Calculated properties

PET-OMat-S+D3(BJ) (machine-learned potential) run on Br1 I2 K1 Sr1 (Cmcm), neutral antisite Sr on the I sublattice, 30-atom supercell, elemental reference states finished: defect formation enthalpy ΔHf = 5.17 eV
PET-MAD-S 1.6 (machine-learned potential) run on Cl3 Rh1 Te6 (R-3c), neutral Te monovacancy, 40-atom supercell, elemental reference states (remark: doubtful: it includes the strain energy of another functional's geometry) finished: defect formation enthalpy ΔHf = 1.35 eV
PBEsol run on PdNi2S4 (I41/amd), neutral S vacancy, 28-atom cell, from the pure elements finished: defect formation enthalpy ΔHf = 1.43 eV
PBEsol run on In1 N6 Sc4 Y1 (P-3m1), neutral interstitial H atom, 36-atom supercell, elemental reference states finished: defect formation enthalpy ΔHf = 0.57 eV
PET-OMat-S (machine-learned potential) run on Al6 Cu3 Ni1 (P3m1), neutral Cu monovacancy (site 3 of 3), 30-atom supercell, elemental reference states finished: defect formation enthalpy ΔHf = 0.86 eV
SevenNet-0 (machine-learned potential) run on Ni12 P7 Sc2 (P-6), neutral antisite P on the Sc sublattice (15-fold site), 42-atom supercell, elemental reference states finished: defect formation enthalpy ΔHf = 4.13 eV
HSE06 run on Ga1 In1 Mn2 O6 (R3), neutral antisite In on the Mn sublattice (site 1 of 2), 40-atom supercell, elemental reference states (remark: doubtful: it includes the strain energy of another functional's geometry) finished: defect formation enthalpy ΔHf = 1.66 eV
PET-OMat-S (machine-learned potential) run on Cu9 Ga2 Zn1 (P4/mmm), neutral Cu monovacancy (site 2 of 4), 48-atom supercell, elemental reference states finished: defect formation enthalpy ΔHf = 0.67 eV